First-principles data

We ran the study of a defect (r²SCAN, against HSE06's band edges) on As in an interstitial position (As_i) in La3YO6 in R-3 and found that its defect's formation energy in mid-gap, under the growth that favours it is 3.16 eV and its interstitial's formation energy in mid-gap, from its element is 3.16 eV.

When As on the Ge site (As_Ge) in In4GeS4 in Pa-3 is calculated with the study of a defect (r²SCAN, against HSE06's band edges), the defect's formation energy in mid-gap, under the growth that favours it is -0.33 eV.

When Cd on the In site (Cd_In) in In2Se5 in C2/m is calculated with the study of a defect (r²SCAN+rVV10, against HSE06's band edges, with one trapped carrier's self-interaction removed), the defect's formation energy in mid-gap, under the growth that favours it is -0.08 eV.

We ran the study of a defect (r²SCAN, against HSE06's band edges) on Zn in an interstitial position (Zn_i) in olivine-type Ca2GeO4 and found that its defect's formation energy in mid-gap, under the growth that favours it is 0.75 eV and its interstitial's formation energy in mid-gap, from its element is 0.75 eV.

We ran the study of a defect (r²SCAN+rVV10, against HSE06's band edges) on Na on the Ge site (Na_Ge) in GeAs2Se4 in R-3m and found that its defect's formation energy in mid-gap, under the growth that favours it is -0.35 eV and its defect's formation energy in mid-gap on its cheapest site, under the growth that favours it is -0.35 eV.

We ran the study of a defect (r²SCAN, against HSE06's band edges) on Zn in an interstitial position (Zn_i) in cubic perovskite SrTiO3 and found that its defect's formation energy in mid-gap, under the growth that favours it is 2.12 eV and its interstitial's formation energy in mid-gap, from its element is 2.12 eV.

When Lu on the Hf site (Lu_Hf) in HfTaN3 in Pnma is calculated with the study of a defect (r²SCAN, against HSE06's band edges), the defect's formation energy in mid-gap, under the growth that favours it is 1.78 eV and the defect's formation energy in mid-gap on its cheapest site, under the growth that favours it is 1.78 eV.

We ran the study of a defect (r²SCAN, against HSE06's band edges) on Mn in an interstitial position (Mn_i) in dolomite-type SrSn(BO3)2 and found that its defect's formation energy in mid-gap, under the growth that favours it is 2.51 eV and its interstitial's formation energy in mid-gap, from its element is 1.50 eV.

When As on Te's site in Ga7Te10 in R32 is calculated with the study of a defect (r²SCAN+rVV10, against HSE06's band edges), the defect's formation energy in mid-gap, under the growth that favours it is 0.98 eV.

We ran the study of a defect (r²SCAN, against HSE06's band edges) on P in an interstitial position (P_i) in Al2CTe in I-42d and found that its defect's formation energy in mid-gap, under the growth that favours it is 3.92 eV and its interstitial's formation energy in mid-gap, from its element is 2.81 eV.

When Ni on the Mg site (Ni_Mg) in NiAs-type MgTe in P6_3/mmc is calculated with the study of a defect (r²SCAN+rVV10, against HSE06's band edges), the defect's formation energy in mid-gap, under the growth that favours it is 0.85 eV.

We ran the study of a defect (r²SCAN, against HSE06's band edges) on Ga in an interstitial position (Ga_i) in cubic CdS in F-43m and found that its defect's formation energy in mid-gap, under the growth that favours it is 0.96 eV and its interstitial's formation energy in mid-gap, from its element is 0.96 eV.